With r2SCAN meta-GGA, we obtain for Zr4Nb4Ni (Cmc2_1) an average volume per atom of 19.5 Å3/atom.

Calculations on Ti2NbCN2 (P6_3mc) with DFT (PBEsol) yield a density ρ of 6.42 g cm⁻³, an energy relative to competing phases of 43 meV atom⁻¹ and a DOS at the Fermi level of 0.49 per eV per atom.

With Boltzmann equation in r2SCAN, we obtain for Sr4Zn4Sn19 (I-43m) (temperature: 300) an average frequency-normalised phonon linewidth at room temperature (Boltzmann transport, r2SCAN) of 8.70 %.

Calculations on Ag2ZnSiTe4 (Pc) (temperature: 600, bands: hse06, carriers: electrons, doping: 19) with strained cells' stresses (r2SCAN) yield a longitudinal elastic constant cl (input to AMSET) of 69 GPa.

With r2SCAN+U, we obtain for TiSiO4 (I41/a) a net spin moment of 0.00 μB/atom.

With r2SCAN+rVV10, we obtain for BaSnN2 (R-3m) a net spin moment of 0.00 μB/atom.

With HSE06 hybrid DFT, we obtain for YSbO4 (C2/c) a theoretical energy gap of 4.06 eV.

Calculations on Pd2B (Pnnm) (spin-orbit: if heavy) with r2SCAN meta-GGA yield an ω_log (r2SCAN, with any SOC correction) of 13.8 meV and a λ⟨ω²⟩ (r2SCAN, with any SOC correction) of 248 meV².